DFT results

Within hybrid DFT (HSE06), a Zn vacancy near the interface of amorphous Al2O3 on ZnO(11-20) (2.3 Å into the ZnO from interface 1) (remark: one site in one model; a metastable level; this method missed its lab check) is found to have a transition level above valence band of ZnO (+1/0) of 1.66 eV and a transition level above valence band of ZnO (0/-1) of 0.82 eV.